Simulation summary

* zinc-blende ZnSe (space group F-43m), Al on Zn's site, charge +1, no free-carrier scattering, 1e20 defects/cm³: HSE06 (partly with r2SCAN force constants) + T-matrix and Boltzmann transport (remark: the same calculation in r2SCAN missed its lab check on dopants that give free carriers; the defect's scattering is probably a little low) mean phonon-defect scattering rate (0.5 THz) 0.012 ns⁻¹, mean phonon-defect scattering rate (1 THz) 0.23 ns⁻¹, mean phonon-defect scattering rate (1.5 THz) 2.3 ns⁻¹, mean phonon-defect scattering rate (2 THz) 19 ns⁻¹, mean phonon-defect scattering rate (3 THz) 57 ns⁻¹
* ZnInGaO₄ (space group R3m), Zr atom occupying a Zn lattice site, modeled as ordered, q = +2 defects at 1E20/cm³, no phonon scattering by electrons or holes: r2SCAN + T-matrix and Boltzmann transport (remark: this method missed its lab check on dopants that give free carriers; the defect's scattering is probably a little low; the real, disordered material conducts heat much less well) mean phonon-defect scattering rate (0.5 THz) 0.014 ns⁻¹, mean phonon-defect scattering rate (1.5 THz) 1.7 ns⁻¹
* monoclinic Ga₂O₃, Se atom occupying an O lattice site, threefold-coordinated O site with two octahedral Ga neighbors, charge state +2, Se relaxed off-site, no free-carrier scattering, 1×10²⁰ defects/cm³: HSE06 (partly with r2SCAN force constants) + T-matrix and Boltzmann transport (remark: the same calculation in r2SCAN missed its lab check on dopants that give free carriers; the defect's scattering is probably a little low; the longest shear waves are probably too slow) mean phonon-defect scattering rate (1 THz) 2.1 ns⁻¹
* InP, Ba atom occupying an In lattice site, defect charge -1, concentration 1e20 cm⁻³, carrier-phonon scattering not included: r2SCAN + T-matrix and Boltzmann transport (remark: this method missed its lab check on dopants that give free carriers; the defect's scattering is probably a little low; rough, as an atom is too loosely held to be harmonic; its structure depends on the supercell's size) mean phonon-defect scattering rate (0.5 THz) 2.4 ns⁻¹, mean phonon-defect scattering rate (1 THz) 14 ns⁻¹, mean phonon-defect scattering rate (1.5 THz) 61 ns⁻¹, mean phonon-defect scattering rate (2 THz) 70 ns⁻¹, mean phonon-defect scattering rate (3 THz) 46 ns⁻¹